DFT results

We ran PBE on N_C (next to 4 Nb and 2 Ta) in tantalum niobium carbide (Ta2NbC3) [#139] (1 of 15 replaced) and found that its near-Fermi-level density of states (DOS, window half-width ≈ 0.4 eV) is 0.336 states/eV per atom.